{"compound": "amorphous In-Ga-Zn oxide (In:Ga:Zn = 3:1:1)", "system": "In atom (bonded to 6 O; 2.45 Å from the defect) at interstitial H (charge +1; as a hydroxyl; nearest metals Zn at 2.2 Å, In at 2.4 Å, In at 2.6 Å, Ga at 2.6 Å and In at 2.9 Å)", "method": "LAK on r2SCAN geometries", "remark": "such values missed their lab check, which had only other elements; a learned potential made the glass", "C_Q (e²qQ/h) of ¹¹⁵In [MHz]": 164}
{"compound": "amorphous phase of In-Ga-Zn-O with 4:1:1 cation stoichiometry", "system": "In atom (bonded to 6 O at 2.06 to 2.24 Å), melt-quench model no. 6, without defects", "method": "r2SCAN with semicore states", "remark": "such values missed their lab check, which had only other elements; a learned potential made the glass", "C_Q (e²qQ/h) of ¹¹⁵In [MHz]": -197}
{"compound": "amorphous phase of In-Ga-Zn-O with 3:2:1 cation stoichiometry", "system": "In atom (with a share of the trapped electrons; neighbours O at 2.22, 2.23, 2.27, 2.43 and 2.58 Å; nearest metal Ga at 2.88 Å; 1.66 Å from the defect) at an O vacancy (charge 0; the missing O was bonded to 1 In and 2 Ga; nearest metals In at 1.7 Å, Ga at 1.8 Å, Ga at 2.6 Å, Ga at 3.1 Å and In at 3.8 Å)", "method": "LAK on r2SCAN geometries", "remark": "such values missed their lab check, which had only other elements; a learned potential made the glass", "C_Q (e²qQ/h) of ¹¹⁵In [MHz]": 101, "asymmetry parameter η of the electric field gradient tensor": 0.82}
{"compound": "amorphous In-Ga-Zn oxide (In:Ga:Zn = 1:3:2)", "system": "In atom (bonded to 6 O; 3.65 Å from the defect) at an O vacancy (charge 0; the missing O was bonded to 3 Ga; nearest metals Ga at 1.6 Å, Ga at 2.5 Å, Zn at 2.6 Å, Ga at 2.6 Å and Ga at 3.3 Å)", "method": "HSE06 on r2SCAN geometries", "remark": "such values missed their lab check, which had only other elements; a learned potential made the glass", "C_Q (e²qQ/h) of ¹¹⁵In [MHz]": -192}
{"compound": "amorphous In-Zn oxide (In:Zn = 2:1)", "system": "In atom (bonded to 5 O at 2.08 to 2.19 Å), defect-free, quenched sample 3", "method": "LAK on r2SCAN geometries", "remark": "such values missed their lab check, which had only other elements; a learned potential made the glass", "C_Q (e²qQ/h) of ¹¹⁵In [MHz]": 127}
{"compound": "non-crystalline In-Zn oxide of metal composition In:Zn = 1:2", "system": "In atom (bonded to 4 O; to 6 O without the defect; 2.64 Å from the defect) at an O vacancy with two H 4.1 and 4.2 Å away (charge 0; as two H on metals; the missing O was bonded to 4 In; the metals nearest to the vacant site are In at 2.3 Å, In at 2.6 Å, In at 2.6 Å, In at 2.8 Å and Zn at 3.0 Å)", "method": "HSE06 on r2SCAN geometries", "remark": "such values missed their lab check, which had only other elements; a learned potential made the glass", "C_Q (e²qQ/h) of ¹¹⁵In [MHz]": 251}
{"compound": "amorphous phase of In-Ga-Zn-O with 10:1:1 cation stoichiometry", "system": "In atom (with a share of the trapped electrons; neighbours O at 2.15, 2.16, 2.17 and 2.39 Å; nearest metal In at 2.96 Å; 2.18 Å from the defect) at an O vacancy holding one H (charge -1; as H on metal; the missing O was bonded to 3 In; nearest metals In at 1.8 Å, In at 2.2 Å, In at 2.2 Å, In at 2.9 Å and In at 3.6 Å)", "method": "r2SCAN", "remark": "such values missed their lab check, which had only other elements; a learned potential made the glass; it may ionize in a larger cell; metals trap two of the electrons, and in HSE06 such forms are almost never as stable as charge +1; the sign means little, as η is near 1", "C_Q (e²qQ/h) of ¹¹⁵In [MHz]": -183, "asymmetry parameter η of the electric field gradient tensor": 0.73}
{"compound": "amorphous In-Zn oxide (In:Zn = 1:5)", "system": "In atom (bonded to 6 O; 3.91 Å from the defect) at an O vacancy (charge +2; the missing O was bonded to 4 Zn; nearest metals Zn at 1.9 Å, Zn at 2.0 Å, Zn at 2.1 Å, Zn at 2.9 Å and Zn at 3.3 Å)", "method": "HSE06 on r2SCAN geometries", "remark": "such values missed their lab check, which had only other elements; a learned potential made the glass; the sign means little, as η is near 1", "C_Q (e²qQ/h) of ¹¹⁵In [MHz]": -106}